First-principles data

When SrIrGe$_2$ in R-3m ((0001)-plane biaxial strain: +1.5%) is calculated with DFT (r2SCAN), the volume is 21.6 Å³ per atom.